Simulation summary

| Crystal | Case | Theory | Remark | Result |
|---|---|---|---|---|
| bilayer of BiTeBr (Br-Bi-Te from the bottom) on BiTeBr (Te-Bi-Br from the bottom) midway between AbC AbC and AbC BcA stacking | sites lettered from the bottom, anions in capitals | rev-vdW-DF2 | not checked against measurements; sensitive to the choice of valence shells | energy relative to AbC AbC stacking 20.35 meV per unit cell; interlayer spacing between the facing atomic planes 3.105 Å |
| AbC CaB stacking of parallel MgBr2 on ZrSe2 | sites lettered from the bottom, anions in capitals, strained to a common lattice | LDA | not checked against measurements | energy relative to AbC AbC stacking 57.24 meV per unit cell; interlayer spacing between the facing atomic planes 3.652 Å; electrostatic potential step (vacuum above minus below) 156.4 mV |
| monolayer ZrSSe on monolayer HfSe2, S-Zr-Se from the bottom, in AbC BcA stacking | sites lettered from the bottom, anions in capitals, strained to a common lattice | LDA | not checked against measurements; rough, as the gap is nearly or fully closed | energy relative to AbC AbC stacking 42.53 meV per unit cell; interlayer spacing between the facing atomic planes 3.015 Å; electrostatic potential step (vacuum above minus below) -142.8 mV; interlayer shear mode of rigid layers 7.3 cm-1; interlayer breathing mode of rigid layers 30.6 cm-1 |
| SnSSe (Se/Sn/S, bottom to top) atop monolayer PtSe2, AbC CaB stacking | sites lettered from the bottom, anions in capitals, strained to a common lattice | HSE06-D3(BJ) on r2SCAN+rVV10 geometries | not checked against measurements; sensitive to the layer spacing, which this method didn't relax | energy relative to AbC AbC stacking 154.06 meV per unit cell |
| HfSSe-on-ZrS2 bilayer with the HfSSe layer ordered S-Hf-Se upward, in the intermediate stacking midway between AbC AbC and AbC BcA | sites lettered from the bottom, anions in capitals, strained to a common lattice | optB86b-vdW | not checked against measurements; sensitive to the choice of valence shells | energy relative to AbC AbC stacking 26.07 meV per unit cell; interlayer spacing between the facing atomic planes 3.090 Å |
| a parallel bilayer of MgCl2 in AbC CaB stacking | sites lettered from the bottom, anions in capitals | rev-vdW-DF2 | not checked against measurements | energy relative to AbC AbC stacking 44.99 meV per unit cell; interlayer spacing between the facing atomic planes 3.618 Å |
| bilayer of BiTeI (Te-Bi-I from the bottom) with its upper layer shifted 5/12 of the cell's long diagonal from AbC CaB stacking | sites lettered from the bottom, anions in capitals, AbC AbC is at 1/3 | r2SCAN+rVV10 | not checked against measurements | energy relative to AbC AbC stacking 12.49 meV per unit cell; interlayer spacing between the facing atomic planes 3.380 Å; electrostatic potential step (vacuum above minus below) -802.8 mV |
| AbC CaB stacking of parallel CdCl2 on HfSe2 | sites lettered from the bottom, anions in capitals, strained to a common lattice | r2SCAN+rVV10 | not checked against measurements | energy relative to AbC AbC stacking 64.47 meV per unit cell; interlayer spacing between the facing atomic planes 3.717 Å; electrostatic potential step (vacuum above minus below) 63.8 mV |